product complex of the gas-phase reaction Hf(CH3O)(MeCp)2(CH3) + HOSiH2OSiH2OH → Hf(OSiH2OSiH2OH)(MeCp)2(CH3) + CH3OH, singlet; second reactant: a molecular model of a pair of neighbouring silanols; surface modeled: silica
functional: r2SCAN-D4//ωB97X-D3(BJ)
remark: not checked against measurements
enthalpy at 298 K relative to the separated reactants: -80.5 kJ/mol

reactant-side complex (gas-phase oxidative addition, Co(CO)2(NO) + NH3 → CoH(NH2)(CO)2(NO)), singlet
functional: PW6B95-D3(BJ)//ωB97X-D3(BJ)
remark: not checked against measurements; spin-contaminated
enthalpy at 298 K relative to the separated reactants: -85.8 kJ/mol

intermediate complex in the ligand exchange AlF3 + TiCl4 → AlClF2 + TiCl3F in the gas phase, singlet, with both the old and the new bonds
functional: PBE0-D3(BJ)//ωB97X-D3(BJ)
remark: not checked against measurements
enthalpy at 298 K relative to the separated reactants: -90.3 kJ/mol

reactant-side complex (HfCl4 + Si(OSiH3)3 → HfCl3 + SiCl(OSiH3)3, gas phase), doublet; second reactant: a molecular model of an E′ centre, which is a threefold Si with an unpaired electron; surface modeled: silica
functional: r2SCAN-D4//ωB97X-D3(BJ)
remark: not checked against measurements; strong spin-orbit coupling is left out
enthalpy at 298 K relative to the separated reactants: -46.7 kJ/mol

product complex of the gas-phase ligand exchange SiH(N(CH3)2)3 + AlH3 → SiH2(N(CH3)2)2 + AlH2(N(CH3)2), singlet
functional: PBE0-D3(BJ)//ωB97X-D3(BJ)
remark: not checked against measurements
enthalpy at 298 K relative to the separated reactants: -126.4 kJ/mol

intermediate complex in the ligand exchange Nb(CH3O)5 + Al(CH3)3 → Nb(CH3O)4(CH3) + Al(CH3O)(CH3)2 in the gas phase, singlet, with both the old and the new bonds
functional: PW6B95-D3(BJ)//ωB97X-D3(BJ)
remark: not checked against measurements
enthalpy at 298 K relative to the separated reactants: -122.8 kJ/mol

reactant complex of the gas-phase oxidative addition Rh(Me-amd)(CO) + H2O → RhH(Me-amd)(OH)(CO), singlet; Me-amd: N,N'-dimethylacetamidinate
functional: ωB97M-V//ωB97X-D3(BJ)
remark: not checked against measurements
enthalpy at 298 K relative to the separated reactants: -80.8 kJ/mol

intermediate of the gas-phase reaction Al(CH3CH(CH3)O)(CH3)2 + Si(OH)(OSiH3)3 → Al(CH3)2(OH) + Si(OSiH3)3(OCH(CH3)2), singlet, with both the old and the new bonds; second reactant: a molecular model of a lone silanol; surface modeled: silica
functional: r2SCAN-D4//ωB97X-D3(BJ)
remark: not checked against measurements
enthalpy at 298 K relative to the separated reactants: -113.1 kJ/mol

intermediate of the gas-phase reaction Hf(CH3O)3Cp + cyclo[OSiH2OSiH2] → Hf(OSiH2OSiH2OCH3)(CH3O)2Cp, singlet, with both the old and the new bonds; second reactant: a molecular model of a siloxane ring of two Si; surface modeled: silica
functional: ωB97M-V//ωB97X-D3(BJ)
remark: not checked against measurements
enthalpy at 298 K relative to the separated reactants: -113.1 kJ/mol

encounter complex in the gas-phase silyl-transfer reaction between RhCl(PF3)2 and SiH2Cl2 yielding Rh(SiHCl2)(PF3)2 and HCl, singlet
functional: PBE0-D3(BJ)//ωB97X-D3(BJ)
remark: not checked against measurements
enthalpy at 298 K relative to the separated reactants: -88.9 kJ/mol

the reactant complex of the gas-phase ligand exchange Cu(iPr-amd) + SiH2Cl2 → CuCl + SiH2ClN(C(CH3)(NCH(CH3)2))(CH(CH3)2), singlet; iPr-amd: N,N'-diisopropylacetamidinate
functional: ωB97M-V//ωB97X-D3(BJ)
remark: not checked against measurements
enthalpy at 298 K relative to the separated reactants: -85.3 kJ/mol

reactant complex of the gas-phase reaction MoO2Br2 + Si(NH2)(OSiH3)3 → MoO2(NHSi(OSiH3)3)Br + HBr, singlet; second reactant: a molecular model of an amino group on oxide; surface modeled: silicon oxynitride
functional: PBE0-D3(BJ)//ωB97X-D3(BJ)
remark: not checked against measurements
enthalpy at 298 K relative to the separated reactants: -76.9 kJ/mol